Simulation summary

W2C (P-31m), dissolved Ca, rich limits set by the pure elements or spontaneous vacancies, ignoring other compounds by RPBE on r2SCAN geometries (remark: the same calculation in r2SCAN missed its lab check) -> W-rich equilibrium activation enthalpy of diffusion via V_W, with its most stable site as the zero of energy 4.28 eV, C-rich equilibrium activation enthalpy of diffusion via V_W, with its most stable site as the zero of energy 4.23 eV
Si2 W1 (I4/mmm, No. 139), Hf solute, element-rich limits at μ_i = μ_i(pure element) or where a vacancy formation energy reaches zero, other compounds neglected by r²SCAN (remark: this method missed its lab check; may not be converged with the cell's size; this route is in doubt) -> W-rich equilibrium activation enthalpy of diffusion via V_W, with its most stable site as the zero of energy 10.15 eV, Si-rich equilibrium activation enthalpy of diffusion via V_W, with its most stable site as the zero of energy 9.21 eV